Pt2Nb2Ca in I4/mmm
functional: r2SCAN meta-GGA
density: 9.873 g/cm^3
nearest-neighbor distance averaged over all atoms: 2.755 Å
lattice parameter a: 4.179 Å
unit-cell parameter c: 11.87 Å
average distance from the Nb site to its 4 nearest neighbors: 2.673 Å

Pd4Au3Al in I4/mmm
functional: TM
average DOS within approximately ±0.2 eV of the Fermi level: 0.201 states/eV per atom

SrOCl in C2/m
functional: HSE06+D3
average distance from the Sr site to its 7 nearest neighbors: 2.722 Å

MnSb2 in Pnnm
functional: DFT (PBEsol)
polycrystalline longitudinal elastic wave velocity v_l: 4.900 km/s
v_t (polycrystal): 2.924 km/s
θ_D^el: 354.5 K

YAg4Al in F-43m
functional: r2SCAN meta-GGA
cell volume per atom: 19 Å^3/atom

Co3NiRu2Ta2 in C2/m
functional: DFT (PBEsol)
θ_D^el: 460.8 K

Au4MnHf in P4/mmm
functional: DFT (PBEsol)
E_form: -0.3 eV per atom

SrBaTe2O6 in R-3
functional: DFT (PBEsol)
m_h* (harmonic average over directions): 2.313 m₀
Hill shear modulus: 22.69 GPa
modulus of elasticity (Hill average): 59.14 GPa
elastic stiffness constant C11: 105.2 GPa
elastic stiffness constant C12: 45.34 GPa

CsLiGeF6 in P312
functional: optB88-vdW
Hill shear modulus: 14.02 GPa
modulus of elasticity (Hill average): 36.89 GPa
elastic stiffness constant C11: 50.74 GPa
elastic stiffness constant C12: 23.10 GPa
elastic stiffness constant C13: 23.66 GPa

CaRbH2F in P4/mmm, under uniaxial strain of +1.6% in the [100] direction
functional: r2SCAN meta-GGA
static k value: 11

AuNbTi in P-3m1
functional: DFT (PBEsol)
elastic stiffness constant C33: 279.7 GPa
elastic stiffness constant C44: 61.67 GPa
Drude plasma energy ħω_p averaged over directions: 2.676 eV
in-plane Drude plasma frequency: 2.605 eV
c-axis unscreened plasma energy: 2.812 eV
product of resistivity and electron mean free path, averaged over directions: 17.27 10⁻¹⁶ Ω m²

NiS6F2 in C2/m
functional: rVV10
minimum optical phonon frequency ω_min at the Γ point (imaginary modes negative): 51.91 cm-1

AgPt2Ta in P4/mmm
functional: DFT (PBEsol)
average DOS within approximately ±0.2 eV of the Fermi level: 0.609 states/eV per atom
⟨v_F⟩: 4.208 10⁵ m/s
Drude plasma energy ħω_p averaged over directions: 4.607 eV
in-plane Drude plasma frequency: 4.672 eV
c-axis unscreened plasma energy: 4.474 eV
product of resistivity and electron mean free path, averaged over directions: 11.47 10⁻¹⁶ Ω m²

Rb2Cs2HFBr2 in P2/m
functional: DFT-LDA
remark: doubtful: the cell and its end members may not have kept one structure
enthalpy of mixing ΔH_mix from the P2/m end members Rb4HFBr2 and Cs4HFBr2: 31.90 meV/atom

CaInGe in P3m1
functional: HSE06 hybrid DFT
remark: doubtful: it includes the strain energy of another functional's geometry
E_form: -0.4 eV per atom

Sr2Hf3S8 in C2/m, at 6 GPa
functional: DFT (PBEsol)
minimum optical phonon frequency ω_min at the Γ point (imaginary modes negative): 58.80 cm-1
mean electronic dielectric constant ε_∞: 7.433
static refractive index n(0) averaged over directions: 2.726

VSe in P63/mmc
functional: HSE06 hybrid DFT
remark: not the ground state; without LO-TO splitting
ω_max(Γ): 263 cm-1

BaSr2CaPt in P4/mmm
functional: DFT (PBEsol)
minimum optical phonon frequency ω_min at the Γ point (imaginary modes negative): 36.84 cm-1
ab-plane electron-phonon resistivity at 300 K: 31.41 uOhm cm
c-axis resistivity due to electron-phonon scattering at 300 K: 21.35 uOhm cm
λ: 0.159
electron MFP at 300 K: 12.37 nm

spinel V2MgO4 in Fd-3m, under uniaxial strain of +1.6% in the [001] direction
functional: r2SCAN meta-GGA
remark: not the ground state
density: 4.269 g/cm^3
nearest-neighbor distance averaged over all atoms: 1.976 Å
minimum first-shell distance around O: 1.960 Å
distance from oxygen to the furthest atom in its first coordination sphere: 2.029 Å
average transverse strain: -0.701 %
experiment: unstrained V2MgO4 (spinel, Fd-3m): density 4.246 g/cm³ (X-ray density)

Ru6NbTi in P4/mmm
functional: HSE06 hybrid DFT
E_form: -0.2 eV per atom

AlSb in P63/mmc
functional: PET-OMat-S (machine-learned potential)
remark: doubtful: it relaxed to a cell whose proportions differ from the given one's by over 8%
minimum optical phonon frequency ω_min at the Γ point (imaginary modes negative): 86.60 cm-1

AlMoMn in P4/nmm
functional: DFT (PBEsol)
cell volume per atom: 13 Å^3/atom

Ga2CuCo in I-4m2
functional: HSE06 hybrid DFT
E_form: 0.0 eV per atom

ZrTi2Sr3O9 in P-3m1, (0001) biaxial strain, ε = -2.4%
functional: r2SCAN meta-GGA
mean electronic dielectric constant ε_∞: 5.042
static refractive index n(0) averaged over directions: 2.245
birefringence (n_e − n_o): 0.030